DFT results

| Compound | Symmetry | Functional | Remark | Result |
|---|---|---|---|---|
| R-3m As(0001) on F-43m AgI(110) | - | r2SCAN+rVV10 with HSE06 band edges | this method failed a lab check: a barrier's change between two metals on one substrate | n-type barrier height 1.38 eV; p-type barrier height 0.892 eV |
| BiTaO<sub>4</sub>(010)/Ba<sub>3</sub>V<sub>2</sub>O<sub>8</sub>(0001) heterojunction | - | r2SCAN+rVV10 with HSE06 band edges | - | valence band offset ΔE<sub>v</sub> (positive if lower in Ba<sub>3</sub>V<sub>2</sub>O<sub>8</sub>) 0.202 eV; conduction band offset ΔE<sub>c</sub> (positive if lower in Ba<sub>3</sub>V<sub>2</sub>O<sub>8</sub>) -0.926 eV |
| CdGa2SnAs4 | I-42m | r2SCAN meta-GGA | - | formation enthalpy -0.3 eV per atom |
| MgTe/MgS0.3125Te0.6875 on Zn0.5Cd0.5Te(001) | - | HSE06+SOC | - | conduction band offset ΔE<sub>c</sub> (positive if lower in MgTe) -0.406 eV; valence band offset ΔE<sub>v</sub> (positive if lower in MgS<sub>0.3125</sub>Te<sub>0.6875</sub>) 0.0906 eV; calculated energy gap of MgTe 3.02 eV; calculated energy gap of MgS<sub>0.3125</sub>Te<sub>0.6875</sub> 2.71 eV |
| Pt/ZnTe(001) | - | r2SCAN meta-GGA | - | interfacial energy 0.288 J/m² |
| K<sub>2</sub>SnCl<sub>6</sub>(110)/Si(100) heterojunction, coincidence cell 3 | - | r2SCAN+rVV10 with HSE06 band edges | - | valence band offset ΔE<sub>v</sub> (positive if lower in Si) -3.57 eV; conduction band offset ΔE<sub>c</sub> (positive if lower in Si) -0.994 eV |
| HfCuGeAs | P4/nmm | r2SCAN meta-GGA | - | magnetization M 0.0 μB/atom |
| Sr/amorphous ZrO<sub>2</sub> interface | - | r2SCAN meta-GGA | a learned potential made the glass | work function of the separated electrode 2.58 eV |